monoclinic C17H16HgO2S2 in P2_1, #4
functional: r2SCAN+rVV10
EFG tensor eigenvalue V_zz for Hg: -79.1 ×10²¹ V/m²
quadrupole asymmetry parameter for mercury: 0.24
Hg quadrupolar coupling constant C_Q (absolute value): 740 MHz
highest nuclear quadrupole resonance frequency of mercury: 374 MHz

orthorhombic P4ON6 in Pnnm, #58, Cu at an interstitial site, host decomposition products as atomic reservoirs
functional: r2SCAN with HSE06 band edges
remark: further charges may be stable
ΔE_f(q = +2) with the Fermi energy at the VBM: -0.81 eV
ΔE_f(q = +1) with the Fermi energy at the VBM: -0.17 eV

monoclinic Sr2CeIrO6 in P2_1/c, #14, Ir-193 Moessbauer spectrometry
functional: r²SCAN
electric quadrupole splitting at the iridium nucleus: -3.84 mm/s
EFG tensor eigenvalue V_zz for Ir: -24.9 ×10²¹ V/m²
quadrupole asymmetry parameter for iridium: 0.09

monoclinic CaBiO2Cl in P2_1/m, #11
functional: r²SCAN
polaron-renormalized hole effective mass: 5.4 mₑ

monoclinic C5N2S3Cl3 in P2_1/c, #14
functional: r2SCAN+rVV10
formation energy relative to the convex hull: 261 meV per atom
cohesive energy per atom: 4.59 eV/atom
theoretical density: 2.17 g cm⁻³

corundum-type Mg4Ta2O9 in P-3c1, Li on Mg's site, site 4d at 1/3 2/3 0.31, in the growth that favours it most
functional: r2SCAN with HSE06 band edges
E_form (E_F at midgap): 0.11 eV

monoclinic ordered Hg0.5Cd0.5ReO4 in C2/m, #12
functional: r2SCAN+rVV10
EFG tensor eigenvalue V_zz for Hg: -2.27 ×10²¹ V/m²
quadrupole asymmetry parameter for mercury: 0.97
Hg quadrupolar coupling constant C_Q (absolute value): 21.2 MHz
highest nuclear quadrupole resonance frequency of mercury: 12.2 MHz

Co2Ni5Pt in Pbam
functional: r2SCAN + spin-orbit coupling
magnetocrystalline anisotropy constant: 0.93 MJ/m³
magnetocrystalline energy: 0.075 meV per magnetic atom
μ₀H_a: 2.3 T
magnetic hardness parameter κ: 1.06
theoretical (BH)_max: 207 kJ/m³